First-principles data

r2SCAN+rVV10 gives monoclinic ScIn3S6 [C2/m, monoclinic] (without spin polarization) a density of 4.13 g/cm³ and a cohesive energy of 4.19 eV/atom.
r2SCAN meta-GGA gives monoclinic GdSc3O6 [P21/c, monoclinic] a density of 5.23 g/cm³, an energy above competing phases of 29 meV/atom and a cohesive energy of 7.11 eV/atom.
r2SCAN meta-GGA predicts that orthorhombic Mo4N3 [Imm2, orthorhombic] (without spin polarization) has a density of 9.31 g/cm³, a cohesive energy of 5.73 eV/atom and a states at Fermi level of 0.41 per eV per atom.
In the lab, LiZnAs (zincblende, F-43m) shows a density of 4.58 g/cm³. r2SCAN meta-GGA predicts that LiZnAs [P4/nmm] has a density of 4.69 g/cm³, an energy above competing phases of 75 meV/atom and a cohesive energy of 2.52 eV/atom.